Calculated properties

According to r2SCAN+rVV10//rev-vdW-DF2, the reaction Al(CH3)I2* → AlI2* + CH3* on Mo(111) (remark: this method puts whole depositions too far uphill) has a reaction energy (each species adsorbed separately) of 0.03 eV.
At the optB88-vdW//rev-vdW-DF2 level, the decomposition step of surface-bound cyclic C(CHC)CHCCHCHCH to cyclic C(CHC)CCCHCHCH plus adsorbed H on Ru(0001) (remark: not checked against measurements) shows a reaction energy (each species adsorbed separately) of 0.12 eV.